We ran PBEsol on Cu2ZrS3 (C2/m, monoclinic) and found that its cell volume per atom is 18.1 Å^3/atom.
We ran HSE06 on a (001) film of Rh4Pd (about 14 Å thick ({110} on the underlying cubic axes), with Ir for the outermost Rh) and found that its theoretical energy band gap is 0.00 eV.
When the (11-20) K2Na2HgAs2 surface (R-3m, rhombohedral) (10.6 Å thick) is calculated with HSE06, the E_vac − E_VBM is 3.50 eV.
We ran PET-OMAD-S (machine-learned potential) on Sr2LaRh (R3m, rhombohedral) and found that its formation enthalpy is -0.23 eV/atom.
When the (110) surface of TaCo2Ga (Fm-3m) (4.2 Å film) is calculated with PBEsol, the density of states within about 0.2 eV of the Fermi energy is 1.039 states/eV per atom and the largest on-site spin moment is 0.000 μ_B.
When the (11-20) ZnBi2O6 surface (P-31m, trigonal) (10.9 Å thick) is calculated with r2SCAN+D3(BJ), the surface energy is 1.19 J/m^2.
When a neutral selenium monovacancy (V_Se) in La2PtSe (P6_3/mmc, hexagonal) (32-atom supercell) is calculated with r2SCAN+SOC, the density of states within about 0.4 eV of the Fermi energy is 0.670 states/eV per atom.
When indium-site cadmium (Cd_In) (next to 2 Hg and 4 Te) in In2HgTe2 (P-1, triclinic) (on 1 of 12 sublattice sites) is calculated with PBEsol, the density of states within about 0.4 eV of the Fermi energy is 0.347 states/eV per atom.
When a neutral aluminum antisite on the gold site (Al_Au) in La2AuAl6Ge4 (R-3m, rhombohedral) (relative to the pure elements, supercell of 52 atoms) is calculated with r2SCAN (remark: doubtful), the E_form is 2.61 eV.
We ran r2SCAN on a neutral yttrium monovacancy (V_Y) in Mg3Y3RhCuZn (P3, trigonal) (27-atom supercell) and found that its mean outward relaxation of the nearest neighbours around the defect is -0.050 Å and its maximum host-atom displacement is 0.411 Å.
When the (101) IrCoGe4 surface (P4/mmm, tetragonal) (10.0 Å thick) is calculated with HSE06, the theoretical energy band gap is 0.00 eV.
We ran HISS on the (001) surface of Rb (I4/mmm) (21.3 Å film) and found that its theoretical energy band gap is 0.00 eV. When bulk Rb (phase not stated) is measured, the band gap is 0 eV (a metal, no gap).
When a neutral tellurium monovacancy (V_Te) (site 1 of 2) in Hf3SSe3Te2 (P3m1, trigonal) (36-atom supercell) is calculated with HSE06+D3(BJ), the density of states within about 0.4 eV of the Fermi energy is 0.180 states/eV per atom.
We ran HSE06 on the (11-20) surface of La2ZnVO6 (R-3) (5.6 Å film) and found that its ⟨dNN⟩ is 1.953 Å, its film thickness (nucleus to nucleus) is 5.151 Å and its shortest interatomic distance is 1.691 Å.
We ran PET-OMat-S (machine-learned potential) on Ta3Nb5N8 (P3m1) and found that its elastic stiffness coefficient c44 is 194.2 GPa and its Voigt-Reuss-Hill Poisson ratio ν_VRH is 0.230.
We ran HSE06 on the (101) Ag3Te2 surface (P-42_1m, tetragonal) (8.3 Å thick) and found that its density of states within about 0.2 eV of the Fermi energy is 0.441 states/eV per atom.